- HCl on Si-precovered (5.9 nm⁻²), Si-terminated TaSi2(10-12), in-plane cell area 1.53 nm²: r2SCAN+rVV10//rev-vdW-DF2 (remark: the same calculation in rev-vdW-DF2 missed its lab check on clean surfaces; the search may have missed a lower arrangement of the layer) adsorption energy E_ads (negative = bound) -0.28 eV, ΔE_ads relative to the clean surface (positive = weaker adsorption) -0.04 eV
- HfO2(001) (monoclinic, clean surface), F atom (bonded to Mo, and to Hf of the surface; one of 2 alike) of intact adsorbed MoF6, surface coverage 0.95 nm⁻²: r2SCAN on r2SCAN+rVV10 geometries (remark: the surface is metastable, as it has a lower form; partly dissociated, with a bond stretched by over 18%; at best metastable, as a reacted form is lower; a bond of the surface opens) atoms-in-molecules (AIM) charge on F in the ground state -0.67 e, F Bader charge (core-hole state, incl. hole charge) 0.00 e, ΔN_Bader of the adsorbate (core-hole state minus ground state, overestimates charge transfer) 0.22
- Mn segregant at the N-terminated Mo(110)/WC-type TaN(0001) coincidence interface, one solute atom per 1.05 nm², with TaN strained 1.4% and -0.7% to fit a 15:14 surface-cell match at 0.4° rotation: RPBE (remark: the same calculation in r2SCAN missed its lab check; an idealized interface, with no sites tried inside the TaN; the fracture surfaces are metastable) Rice-Wang ΔW_sep per solute, solute retained on the cleaved TaN surface (< 0 embrittling) -1.24 eV
- amorphous In-Ga-Zn oxide (In:Ga:Zn = 2:1:3), Zn atom (bonded to 4 O at 1.85 to 2.09 Å), defect-free, quenched sample 5: r2SCAN with semicore states (remark: such values missed their lab check; a learned potential made the glass) electric quadrupole interaction constant C_Q(⁶⁷Zn) -31.9 MHz